AM05 run on Ir4P5N3 (P1) (remark: doubtful: it includes the strain energy of another functional's geometry) finished: excess enthalpy over a mechanical mixture of P21/c IrN2 and P21/c IrP2 = 124.9 meV atom⁻¹